Relaxed structures from a DFT study of the gas-phase protolysis Si(CH3)2(N(CH3)2)(OCH3) + CH3OH → Si(CH3)(N(CH3)2)(OCH3)2 + CH4

They can include metastable forms and fragments. Learned potentials proposed many of the starting structures.

A free molecule (5 C, 15 H, 1 N, 2 O and 1 Si atoms, singlet), relaxed in ωB97X-D3(BJ):
24
pbc="F F F"
C 2.174 1.876 -0.24
H 1.631 2.689 0.274
H 2.208 2.109 -1.319
H 3.207 1.851 0.141
O 1.575 0.617 0
Si -0.025 0.361 -0.296
C -0.489 0.92 -2.005
H -1.536 0.656 -2.222
H 0.147 0.432 -2.76
H -0.392 2.011 -2.118
O -0.977 1.267 0.697
C -0.923 1.108 2.104
H -1.612 1.833 2.564
H -1.226 0.091 2.405
H 0.094 1.292 2.492
N -0.261 -1.298 0.032
C 0.776 -2.307 -0.034
H 0.671 -2.95 -0.93
H 1.765 -1.831 -0.063
H 0.74 -2.966 0.853
C -1.608 -1.832 0.091
H -2.343 -1.015 0.151
H -1.744 -2.471 0.983
H -1.853 -2.446 -0.798

The reactants' complex (6 C, 19 H, 1 N, 2 O and 1 Si atoms, singlet), relaxed in ωB97X-D3(BJ):
29
pbc="F F F"
C -1.152 1.769 0.6
H -1.984 2.151 -0.016
H -0.835 2.57 1.286
H -1.52 0.918 1.2
O -0.048 1.394 -0.205
Si -0.132 0.012 -1.152
C 1.572 -0.101 -1.881
H 2.339 -0.229 -1.102
H 1.638 -0.954 -2.575
H 1.814 0.818 -2.439
C -1.442 0.249 -2.457
H -1.173 1.118 -3.08
H -2.439 0.441 -2.03
H -1.518 -0.628 -3.119
N -0.526 -1.347 -0.184
C -1.769 -2.084 -0.215
H -2.4 -1.758 -1.053
H -1.588 -3.169 -0.336
H -2.351 -1.95 0.719
C 0.361 -1.751 0.892
H 1.275 -1.139 0.898
H 0.66 -2.812 0.791
H -0.124 -1.635 1.881
C 1.917 1.345 2.616
H 1.611 2.378 2.868
H 1.065 0.67 2.825
H 2.745 1.064 3.286
O 2.377 1.231 1.285
H 1.626 1.427 0.699
